Simulation summary

formula, symmetry, case, theory, remark, result
"monoclinic ZrO2(-111) surface, hydroxylated to 2.3 terminal OH nm⁻² and 2.3 bridging OH nm⁻², with 2.3 H2O nm⁻²", -, "reaction O-H* + InMe3 → O-InMe2* + CH4 (first ligand exchange), 1.33 nm² cell", RPBE//r2SCAN+rVV10, r2SCAN+rVV10 missed its lab check on barriers, relative energy of the transition state (zero = separated reactants) 0.82 eV; backward barrier from the adsorbed products 2.05 eV
InGaZnO4, P2/m, "N on O's site next to N on O's site, Ga and Zn ordered in rows, charge +1, spin 1/2, on the O site with 2 Ga and 2 Zn at a mean 1.99 Å and the O site with 2 Ga and 2 Zn at a mean 1.99 Å, about C2h symmetry, nucleus: Ga with 5 O at 1.88 to 2.16 Å, 3.55 Å from the atom with the most spin, mean of 4 alike", HSE, the isotropic part lacks core polarization, ⁶⁹Ga principal hyperfine coupling constant (smallest in magnitude) -2.33 MHz; ⁶⁹Ga principal hyperfine coupling constant (second largest in magnitude) -3.26 MHz; largest-magnitude principal value of the ⁶⁹Ga hyperfine tensor -3.39 MHz
amorphous Al2O3 with a surface fluorine density of 7.2 nm⁻², -, "surface Al atom (bonded to F and 4 O, and to O of the adsorbate; 1.8 Å below the adsorbate-free surface's top heavy atom) beside intact adsorbed W(CO)6, coverage 0.90 per nm²", r2SCAN ΔSCF on r2SCAN+rVV10 geometries, "its lab check passed, but had no case like this; one small patch, and a learned potential made the glass; the surface is metastable, as it has a lower form", "EB(Al 2p3/2) − EB(substrate Al 2p3/2) 0.76 eV; Al 2p3/2 XPS shift due to initial-state effects, measured from the substrate's own peak 0.73 eV; Al 2p3/2 core-level shift from the substrate line (final-state part only) 0.03 eV"
ordered Ga0.5Al0.5Sb, P-4m2, "point defect As_Al, an ordered alloy", r2SCAN+rVV10, -, "number of unpaired electrons (q = +2) 0.0; number of unpaired electrons (q = +1) 1; number of unpaired electrons (q = 0) 0.0; on-site magnetic moment of As in the +1 charge state, integrated over the PAW sphere 0.05 μ_B"
amorphous oxide with a metal composition of In:Ga:Zn = 3:1:1, -, "In atom (bonded to 6 O; to 5 O without the defect; 3.29 Å from the defect) at an O vacancy holding one H (charge +1; as H on metal; the missing O was bonded to 2 In and 2 Zn; nearest metals Zn at 1.5 Å, In at 2.2 Å, In at 2.3 Å, Zn at 2.3 Å and Zn at 3.4 Å)", r²SCAN, "such values missed their lab check, which had only other elements; a learned potential made the glass", ¹¹⁵In NMR quadrupolar coupling parameter C_Q 281 MHz; EFG asymmetry parameter η 0.63
SiCl4* → SiCl3* + Cl* on Co/Si-terminated CoSi(100) with 1.9 EtCp/nm² preadsorbed, -, 1.56 nm² cell, r2SCAN+rVV10//rev-vdW-DF2, the same calculation in rev-vdW-DF2 missed its lab check on clean surfaces' barriers; DFT didn't follow the whole path; the slab's lower magnetic state isn't used; the clean surface's cell may differ in width, difference in gas-referenced transition-state energy between the covered and clean surfaces (covered − clean) -0.01 eV
hydrolytic cleavage of the silicon–oxygen bond of the SiO2 model compound Si(OSiH3)2(OH)-OSiH3 facilitated by aqueous H3PO4, -, "3 further explicit waters, etchant at 1 mol/L, associative path", ωB97M-V/SMD//B3LYP-D4, this method missed its lab check, ΔE_elec of the reactant complex vs. separated reactants -26.1 kJ/mol
unpassivated Pt(111) surface, -, "reaction MoF6 → MoF5* + F* (dissociative adsorption), 1.07 nm² cell", rev-vdW-DF2//r2SCAN+rVV10, not checked against measurements; its electronic state is in doubt, reaction energy from separated reactants to product 0.61 eV
bixbyite Y2O3, -, "nearest-neighbor Hf_Y–N_O pair, charge +1, spin 1/2, on the Y site with 6 O at a mean 2.28 Å, about C1 symmetry, nucleus: Y with 5 O at 2.21 to 2.31 Å and 1 N at 2.50 Å, 2.5 Å from the atom with the most spin", r2SCAN on HSE06 geometries, the isotropic part lacks core polarization, A_iso(⁸⁹Y) -16.5 MHz; ⁸⁹Y dipolar hyperfine coupling constant T (A∥ = A_iso + 2T) -6.13 MHz
aqueous reaction in which H2SO5 oxidizes the silicon–silicon bond of Si(OH)F-Si on an edge of the hydrogen-capped ten-silicon cage representing the silicon (100) face, -, "3 further explicit waters, etchant at 1 mol/L, its parts already together, multistep oxidation", LC-ωPBE-D3(BJ)/SMD//B3LYP-D4, this method missed its lab check; the change with temperature is unreliable; a lower path may exist, "log10 k (Eyring, per bond, k in s⁻¹, 80 °C, 1 M preassociated etchant) -1.3; log10 k (Eyring, per bond, k in s⁻¹, 130 °C, 1 M preassociated etchant) -0.9"
the reaction ScBr3* → ScBr2* + Br* on Al/Sc-terminated Al3Sc(111) precovered with 5.2 C2H5 per nm², -, 1.16 nm² cell, rev-vdW-DF2, "this method missed its lab check on clean surfaces' barriers; the layer rearranges into a higher form than its reference, and a lower one may exist; getting through the layer probably has a higher barrier; it binds differently on the clean surface", difference in gas-referenced transition-state energy between the covered and clean surfaces (covered − clean) 1.95 eV
parallel bilayer of CdI2-type ZnBr2 on ZrS2 midway between AbC AbC and AbC BcA stacking, -, "sites lettered from the bottom, anions in capitals, strained to a common lattice", HSE06-D3(BJ) on r2SCAN+rVV10 geometries, "not checked against measurements; sensitive to the layer spacing, which this method didn't relax", relative stacking energy (AbC AbC taken as zero) 22.51 meV per unit cell
"tantalum-doped anatase TiO2 (I41/amd), 6.25% Ti-site substitution, 1.8×10²¹ cm⁻³", -, "periodic array of neutral dopants, at the undoped r2SCAN lattice, no spin-orbit coupling", LAK on r2SCAN geometries, the same calculation in HSE06 missed its lab check, "electron effective mass from the plasma frequency (undoped host, rigid bands, same n) 1.14 mₑ; unscreened Drude plasma frequency of the pure host with equivalent rigid-band electron doping 1.49 eV"
reaction SiH3CH3* → SiH2CH3* + H* on Si-terminated MnP-type RhSi(011) (axes b < a < c) precovered with 8.8 Cl per nm², -, 1.58 nm² cell, rev-vdW-DF2, this method missed its lab check on clean surfaces' barriers, activation energy of the reverse reaction from the separately adsorbed products 0.92 eV; saddle-point energy with respect to the gaseous reactant -0.26 eV
anatase-phase TiO2 with 1 Y substituted for Ti and 1 Li inserted interstitially in a cell of 16 formula units, -, "lowest arrangement found, stress-free, space group P1", GGA-PBEsol, not checked against measurements, "minimum Γ-point optical phonon wavenumber (49-atom cell, without LO/TO splitting) 68 cm^-1; Gamma-point frequency of the top optical branch (49-atom cell, nonanalytic term omitted) 837 cm^-1"
"GaAs (110) surface, bare before adsorption, with 5.9 × 10¹⁴ F atoms/cm² adsorbed", -, 1.35 nm² cell, r2SCAN+rVV10, "a rebuilt layer, which a real surface needn't reach; this method missed its lab check on level shifts", "shift of the vacuum level from the unmodified surface, relative to the potential deep in the slab 1.62 eV"